DFT results

DFT-PBE predicts that CePtSi2 in Cmcm has a crystallographic density Dx of 8.59 g cm⁻³, an E_compound − E_competing phases of -36 meV per atom, a cohesive energy Ec of 5.74 eV per atom and a N(EF) of 1.17 per eV per atom.
DFT-r2SCAN predicts that Ba2SrFe2O6 in I4/mmm has an enthalpy of formation of -2.48 eV per atom.
r2SCAN+rVV10 gives Br6Ni2Pd in C2/m a crystallographic density Dx of 5.40 g cm⁻³, an E_compound − E_competing phases of 24 meV per atom and a cohesive energy Ec of 3.15 eV per atom.
DFT-r2SCAN gives ThTi2O6 in C2/m an electronic part of the relative permittivity at the r²SCAN level of 5.03.
DFT-r2SCAN predicts that AlO4Sb in P2/c has a net spin moment of 0.00 μB/atom.
DFT-r2SCAN gives CoGe2Ir in P21/m (nonmagnetic calculation) a shear modulus of 61.2 GPa and a modulus of elasticity in tension of 164 GPa.
LAK predicts that MgP2Zn2 in P42/nmc has a net spin moment of 0.00 μB/atom.
DFT-PBE predicts that CdPd3O4 in Pm-3n has an enthalpy of formation of -0.58 eV per atom.
DFT-r2SCAN predicts that Fe2P-type Pd2Si has a crystallographic density Dx of 9.45 g cm⁻³, an E_compound − E_competing phases of -106 meV per atom, a cohesive energy Ec of 4.97 eV per atom and a N(EF) of 0.19 per eV per atom. In the lab, it shows a density of 9.589 g/cm³ (Fe2P type, X-ray density).
DFT-HSE06 gives CuPt-ordered GaInP2 in R3m a calculated VBM–CBM gap of 1.49 eV. As measured, it has a band gap of 1.85 eV (CuPt-ordered, 298 K, ordered alloy, smallest gap observed).
r2SCAN+rVV10 predicts that As2F7Na in Imm2 has an enthalpy of formation of -2.43 eV per atom.
an optimally tuned hybrid (PBE-based) gives HgLuSe3Tl in Cmcm an optimally tuned αSR of 30.3 % and a position variance ⟨r²⟩ − ⟨r⟩² of the tuning Wannier function of 2.58 Å².